DFT results

formula, space group, system, functional, electron affinity (EA) [eV], measured
BAlAsSb, R3m, "(11-20) surface plane, slab thickness = 7.7 Å", r2SCAN, 4.38, -
SnZrS4, Imma, "(110) surface plane, slab thickness = 7.6 Å", PBEsol, 5.21, -
Sn3ZrSe8, P-3m1, "two-dimensional crystal, 1-layer slab", revTPSS, 5.79, -
Al2PAs, R3m, "(11-20) surface, 17.8 Å film", PBEsol, 4.58, -
β-HgS, F-43m, "(110) surface plane, slab thickness = 22.9 Å", PBEsol+D3(BJ), 5.41, -
beta-Ge3N4, P63/m, "(0001) surface, 6.2 Å film", LDA, 5.00, -
rock salt KI, -, "(001) surface plane, slab thickness = 7.0 Å", HSE06@PBE, 1.47, KI (Fm-3m): electron affinity = 1.1 eV
CdI2-type HfS2, -, "two-dimensional crystal, 3 monolayers", optB88-vdW, 5.42, -
ordered Cd0.5Hg0.5S, -, "(11-20) thin film, roughly 8 Å in thickness, a {110} face of the cubic parent, outermost sulfur substituted with selenium", LDA, 4.81, -
tetragonal GeO2, -, "(100) surface plane, slab thickness = 13.3 Å", PBEsol, 6.32, -
InP, -, "(110) surface plane, slab thickness = 4.2 Å", optB86b-vdW, 3.76, "electron affinity = 4.38 eV (single crystal, (110) face, photoelectric threshold minus gap)"
ordered In0.5Ga0.5N, P3m1, "(11-20) surface plane, slab thickness = 6.7 Å", PBEsol, 4.62, -